[GFN1-xTB (tight binding)] Ti₂NbVN₄ in C2/m: volume = 8.2 Å³/atom
[DFT (LDA)] PbSnCSe in R3m: reciprocal of the direction-averaged inverse hole effective mass = 0.569 m₀
[BLYP] HfGeO4 in P-4m2 (remark: doubtful): reciprocal of the direction-averaged inverse hole effective mass = 1.558 m₀
[DFT (r2SCAN)] VMo3Te2S6 in Pm, -0.8% uniaxial strain along [100]: calculated energy gap = 0.00 eV